Computed values

According to r2SCAN+rVV10, kalsilite (KAlSiO<sub>4</sub>) [P6<sub>3</sub>] has a magnetic moment of 0.00 μB/atom.
At the DFT-r2SCAN level, Tl<sub>2</sub>SrS<sub>2</sub> [R-3m] shows an electron mass in the lightest direction of 0.97 mₑ, an electron mass in the heaviest direction of 1.08 mₑ, a density-of-states mass of the electrons of 2.88 mₑ, an electrons' distance to the next band at their edge of 0.34 eV, an electrons' least distance to the next band, among the states near their edge of 0.21 eV and a hole mass in the lightest direction of 0.25 mₑ.
At the r2SCAN with independent particles and HSE06's gap, where absorption reaches 1 per μm level, CuMgF<sub>5</sub> [C2/c] (remark: by direct transitions alone, 0.05 eV above the indirect gap) shows a photon energy at which absorption reaches 1 per μm of 3.36 eV.
According to DFT-r2SCAN, TaCoP [Pnma] has a density of 11.97 g/cm³, an energy above competing phases of -69 meV/atom, a cohesive energy of 6.16 eV/atom and a states at Fermi level of 0.43 per eV per atom.